With WC, we obtain for SrCaNb2O6 [Pmn21] (+1.5% uniaxial strain along [010]) a calculated band gap of 0.00 eV.
Calculations on C54H58Sn2 [P-1] with PBE0 yield a calculated band gap of 1.61 eV.
Calculations on Nb8Mn [Fmmm] (at 4 GPa) with DFT-PBEsol yield a calculated band gap of 0.00 eV.
With LC-ωPBE, we obtain for bcc SF6 a calculated band gap of 15.29 eV.
With hybrid DFT (HSE06), we obtain for Sc2FeGa4Ge2 [I4/mmm] a calculated band gap of 0.00 eV.
With hybrid DFT (HSE06), we obtain for Ta4NbFe [C2/m] a calculated band gap of 0.00 eV.
Calculations on BeZnHg3Te5 [Pm] with hybrid DFT (HSE06) yield a calculated band gap of 0.79 eV.
With DFT-PBEsol, we obtain for ordered Ga0.4Al0.6As0.8Sb0.2 [Imm2] a calculated band gap of 0.70 eV.